DFT-PBEsol predicts that a neutral selenium vacancy (V_Se) (site 3 of 3) in Ag2FeGeSe4 in Pmn21 (32 atoms per supercell) (remark: doubtful) has a total magnetic moment per cell of 0.447 μ_B and a maximum atom-resolved spin moment of 3.142 μ_B.
DFT-PBEsol predicts that Cl substituting for Se (next to 2 Pt and 1 Ta) in a sheet of TaPtS2Se2 (25% Cl) has a D(E) averaged from about 0.4 eV below to about 0.4 eV above EF of 0.357 states/eV per atom.
PET-OMAD-S (machine-learned potential) gives La4AsPTe2 in Pmm2 a Hill-averaged shear modulus GH of 24.37 GPa, a Hill-averaged Young's modulus of 64.66 GPa, a frequency of the highest optical mode at Γ in the computed cell of 239.5 1/cm, a La2AsTe–La2PTe mixing energy (Pmmn endmembers as reference) of 0.715 meV per atom, a Voigt-Reuss-Hill Poisson ratio ν_VRH of 0.327 and a speed of sound (longitudinal, polycrystalline) of 3.885 km s⁻¹.
DFT-PBEsol gives MgB2C2 (001) in Pnnm (6.9 Å thin film) an IP of 5.03 eV.
DFT-PBEsol predicts that the (010) surface of Ni2Si in Pmmn (9.4 Å film) has a D(E) averaged from about 0.2 eV below to about 0.2 eV above EF of 0.657 states/eV per atom.
DFT-HSE06 gives a neutral Mg interstitial in Mg2Cd3HgTe6 in P-4m2 (24-atom cell, from the pure elements) (remark: doubtful: it includes the strain energy of another functional's geometry) a formation energy of 0.03 eV.
DFT-PBEsol predicts that a neutral Se vacancy (next to 3 Pb and 3 Sn) in Pb3Sn3S4Se2 in P3m1 (36-atom cell, from the pure elements) has a formation energy of 1.95 eV.
DFT-PBEsol gives a neutral He interstitial in Ba3Au2Ge4 in C2/m (27-atom cell) a D(E) averaged from about 0.4 eV below to about 0.4 eV above EF of 0.488 states/eV per atom.